Calculations on S at the Σ5 (001) twist grain boundary in fcc Ir (substituting for Ir, 1.35 solute atoms per nm²) with r2SCAN + Landauer transport (remark: this method missed its lab check on pure metals' clean boundaries; may not be converged) yield an additional specific resistance due to the solute of 0.079 fΩ m², an AR of 0.683 fΩ m², a mean reflection coefficient for electrons of 58.1 % and a specific Landauer conductance (per unit area) of 0.8500 ×10¹⁵ S/m².
With PBEsol + Landauer transport, we obtain for F impurity at the bcc W Σ5 (210)[001] symmetric tilt GB (solute in place of W, solute density per area 1.11 nm⁻²) (remark: the same calculation in r2SCAN missed its lab check on pure metals' clean boundaries; the functionals differ widely on the added resistance; may not be converged) an additional specific resistance due to the solute of -0.1 fΩ m², an AR of 1.23 fΩ m², a mean reflection coefficient for electrons of 53.4 % and a specific Landauer conductance (per unit area) of 0.4348 ×10¹⁵ S/m².